tetragonal MnNiN$_2$ (#122) | r²SCAN | log-log slope of magnetic moment versus volume: 1.86 | bulk modulus of elasticity: 179 GPa
tetragonal InTi$_2$ZrC (#123) | r²SCAN | log-log slope of magnetic moment versus volume: 1.97 | bulk modulus of elasticity: 146 GPa